First-principles data

formula  space group  system  functional  peak thermoelectric power factor per relaxation time at 300 K [×10¹⁰ W/(m K² s)]  peak thermoelectric power factor per relaxation time at 600 K [×10¹⁰ W/(m K² s)]  peak thermoelectric power factor per relaxation time at 900 K [×10¹⁰ W/(m K² s)]
Zn2SiS4  I-42m  holes  r²SCAN + SOC  19  38  47